* GaPd6Zr (No. 123), V_Pd (q = 0) (next to 8 Pd and 4 Zr), 32-atom supercell: HSE12 density of states within about 0.4 eV of the Fermi energy 0.175 states/eV per atom
* ZnPtRhSc (No. 216), (110) slab, 4.4 Å thin film: LDA density of states within about 0.2 eV of the Fermi energy 0.367 states/eV per atom
* Sn3AuLi2Sr3 (No. 155): PBEsol ΔH_f -0.6 eV per atom
* Ag2In2SiS6 (Cc), Ga substituting for Si, 1 in 4: SG4 (remark: doubtful: it includes the strain energy of another functional's geometry) substitution energy 1.4 eV
* LaYMn4Si4 (P4/mmm): HSE06 density of states within about 0.4 eV of the Fermi energy 0.274 states/eV per atom, DOS spin polarization near E_F -31.57 %, maximum spin magnetic moment on a single atom 4.140 Bohr magnetons
* Cs2SrSn2S4 (C2/m), (100) surface, 7.9 Å film: PBEsol ionization potential 4.7 eV
* In6YLa5 (No. 71), (010) slab, 7.7 Å thin film: r2SCAN density of states within about 0.2 eV of the Fermi energy 0.788 states/eV per atom
* In4Ag5 (No. 2): optPBE-vdW calculated band gap 0.0 eV
* TaHfC2 (No. 129), (100) slab, 4.8 Å thin film: HSE12s density of states within about 0.2 eV of the Fermi energy 0.256 states/eV per atom
* Al2Ag2La (No. 139), (100) slab, 4.5 Å thin film: HSE12s density of states within about 0.2 eV of the Fermi energy 0.724 states/eV per atom
* Ti4CO5 (P-1), Mn substituting for Ti (next to 1 C and 5 O), 1 in 12: PBEsol substitution energy 3.7 eV
* AlHf6As2 (No. 189), (10-10) slab, 12.5 Å thin film: PBEsol γ_surf 1.9 J m⁻²
* Sn2Au4La3 (No. 12), (010) slab, 7.0 Å thin film: r2SCAN average nearest-neighbor distance ⟨d_NN⟩ 2.902 Å, film thickness (nucleus to nucleus) 5.413 Å, closest atom–atom distance 2.746 Å
* BiSr4Li4Sb3 (No. 107): HSE12 hole effective mass (harmonic mean over directions) 0.262 m0, Voigt–Reuss–Hill shear modulus 25.39 GPa, Hill-averaged Young's modulus 61.32 GPa, maximum phonon frequency at Γ (simulation cell) 357.3 1/cm, ΔH_mix relative to LiSrBi (P4/nmm) and LiSrSb (P4/nmm) 1.293 meV per atom, Hill-averaged Poisson ratio 0.207
* Ni2Gd2Mg3 (No. 65): PBEsol cell parameter a 3.870 Å, unit-cell edge length b 20.93 Å, cell length c 3.664 Å, crystal density 5.647 g/cc, average nearest-neighbor distance ⟨d_NN⟩ 2.743 Å, closest atom–atom distance 2.475 Å
* AlCoSi (No. 216), Al_Si (q = 0), 24-atom simulation cell, with respect to the elemental phases: LDA (remark: doubtful: it includes the strain energy of another functional's geometry) formation enthalpy 0.4 eV
* Ni7Ir3 (No. 12), (110) slab, 10.4 Å thin film: PBEsol γ_surf 2.8 J m⁻²
* InPtZr6 (No. 200), V_Pt (q = 0), 32-atom supercell: r2SCAN density of states within about 0.4 eV of the Fermi energy 1.010 states/eV per atom
* Pd9VNb2 (No. 123), B_i (q = 0), 24-atom supercell: r2SCAN (remark: doubtful) density of states within about 0.4 eV of the Fermi energy 0.847 states/eV per atom, DOS spin polarization near E_F 27.41 %, maximum spin magnetic moment on a single atom 2.049 Bohr magnetons
* ZnTi2N MAX phase, Ru_Zn, 1/8 substitution: r2SCAN+SOC density of states within about 0.4 eV of the Fermi energy 0.572 states/eV per atom
* Fe4ScP2 (No. 136), (001) slab, 7.0 Å thin film: r2SCAN (remark: doubtful) vacuum work function 4.2 eV
* Ta2CrB6 (P6/mmm), C substituting for B (site 1 of 2), 1 in 24: r2SCAN cell parameter a 3.047 Å, cell length c 9.764 Å, average bond length at the dopant site (3 nearest neighbors) 1.723 Å, change in average atomic volume -0.326 %
* shandite Sn2Co3S2, V_Sn (q = 0) (6-fold site), 28-atom supercell: r2SCAN average outward movement of the atoms coordinating the defect site 0.149 Å, maximum host-atom displacement 0.160 Å
* CoMoNbTi (No. 44), (100) slab, 11.1 Å thin film: PBEsol average nearest-neighbor distance ⟨d_NN⟩ 2.517 Å, film thickness (nucleus to nucleus) 9.706 Å, closest atom–atom distance 2.365 Å
* InSiTe3 (P-31m), Mg substituting for In, 1 in 6: PBEsol+D3(BJ) calculated largest spacing between adjacent energy levels near the Fermi level 0.374 eV, calculated HOMO-LUMO gap 0.000 eV
* NiNbBaAs2 (No. 119), Bi_As, 1/10 substitution: HSE06 density of states within about 0.4 eV of the Fermi energy 0.500 states/eV per atom
* AlInPSb (No. 156), Bi_Sb, 11.1% Bi doping: r2SCAN density of states within about 0.4 eV of the Fermi energy 0.070 states/eV per atom
* HfO2 (Pbcn), (001) surface, 10.4 Å film: r2SCAN calculated band gap 4.2 eV [experimental value: bulk HfO2 (phase not stated): band gap = 6.07 eV]
* ZnPtZr4 (No. 12), (100) slab, 16.3 Å thin film: r2SCAN density of states within about 0.2 eV of the Fermi energy 1.006 states/eV per atom
* AlGa5N3Sb3 (No. 8), (010) slab, 16.7 Å thin film: r2SCAN ionization potential 4.9 eV
* BiNiSe (No. 198), (001) slab, 9.2 Å thin film: optB86b-vdW density of states within about 0.2 eV of the Fermi energy 0.538 states/eV per atom
* Cu5Pt3 (No. 65), V_Pt (q = 0) (next to 10 Cu and 2 Pt), 32-atom supercell: r2SCAN average outward movement of the atoms coordinating the defect site -0.047 Å, maximum host-atom displacement 0.074 Å